Simulation summary

CuPtZr4 (space group P4/mmm), neutral V_Zr defect (14-fold site), vs. pure elements, 24 atoms/cell by r²SCAN+SOC (remark: doubtful: it includes the strain energy of another functional's geometry) -> E_form 3.18 eV
AlAsZr4 (space group P4/mcc), neutral N_i defect, vs. pure elements, 24 atoms/cell by PET-OMAD-S (machine-learned potential) -> E_form -2.29 eV
La2Ir4GaAs3 (space group P-4m2), neutral Ir-on-La antisite, 30-atom cell, from the pure elements by HSE (remark: doubtful: it includes the strain energy of another functional's geometry) -> E_form 5.55 eV
La8P3SbTe4 (space group R-3m), neutral V_Te defect (site 1 of 2), vs. pure elements, 32 atoms/cell by GGA-PBEsol -> E_form 3.77 eV